At the AM05 level, FePO3 (space group R3m) shows a heat of formation of -1.30 eV/atom. At the SevenNet-0 (machine-learned potential) level, berlinite (AlPO4) shows a heat of formation of -2.70 eV/atom. Measurements on it find a formation enthalpy of -1692 kJ/mol, or -2.9227 eV/atom (berlinite, 298 K). At the r²SCAN+rVV10 level, MoWS3Se (space group P3m1) shows a heat of formation of -0.92 eV/atom. According to SCAN, a sheet of CuInTe2 has a heat of formation of -0.14 eV/atom. According to GGA-PBE, NbRuBa2O6 (space group P4/mmm) has a heat of formation of -2.37 eV/atom. At the r²SCAN level, IrPt (space group Cmmm) shows a heat of formation of 0.21 eV/atom. According to LDA, wurtzite SiC (B4-type starting model) (remark: doubtful: it includes the strain energy of another functional's geometry) has a heat of formation of -0.29 eV/atom. Experimentally, SiC (3C, F-43m) has a formation enthalpy of -0.332 eV/atom. At the PW91 level, NbTa2P3 (space group P-6) (remark: doubtful: it includes the strain energy of another functional's geometry) shows a heat of formation of -0.43 eV/atom. According to BLYP+D3(BJ), Li3PS4 (space group I-42m) has a heat of formation of -1.23 eV/atom. At the LDA level, LaAs3O8 (space group Cm) (remark: doubtful: it includes the strain energy of another functional's geometry) shows a heat of formation of -1.72 eV/atom. At the GGA-PBE level, Cs4RhAuC4 (space group P-3m1) shows a heat of formation of 0.02 eV/atom. At the PET-OMat-S (machine-learned potential) level, WNbTaC3 (space group P-62m) shows a heat of formation of -0.05 eV/atom. At the GGA-PBEsol level, ScGa2BN4 (space group Cm) shows a heat of formation of -0.70 eV/atom. At the GGA-PBE level, Fe8LaCa3 (space group P-4m2) shows a heat of formation of 0.43 eV/atom. At the PET-MAD-S 1.6+D3(BJ) (machine-learned potential) level, AlB2N2P (space group Cm) shows a heat of formation of -0.64 eV/atom. At the PET-OMat-S (machine-learned potential) level, PbNi2Ru (space group Fm-3m) shows a heat of formation of 0.43 eV/atom. At the GGA-PBE level, Pd2GeBi (space group Cm) shows a heat of formation of -0.24 eV/atom. According to r²SCAN, RbCuO (space group I4/mmm) has a heat of formation of -1.08 eV/atom. According to MACE-MPA-0 (machine-learned potential), Sc2AlN3 (space group P-3m1) has a heat of formation of -1.67 eV/atom. According to LDA, Ga3Sc4BN8 (space group Pm) (remark: doubtful: it includes the strain energy of another functional's geometry) has a heat of formation of -1.32 eV/atom. At the revPBE level, Mg3Cs2N2S (space group P6/mmm) (remark: doubtful: it includes the strain energy of another functional's geometry) shows a heat of formation of -0.30 eV/atom. At the GGA-PBEsol level, Mo2TaB6 (space group P6/mmm) shows a heat of formation of -0.46 eV/atom. According to GGA-PBE, Zr2NS (space group P4/mmm) has a heat of formation of -1.26 eV/atom. At the GGA-PBE level, WMoS6 (space group P4/mmm) shows a heat of formation of 0.00 eV/atom.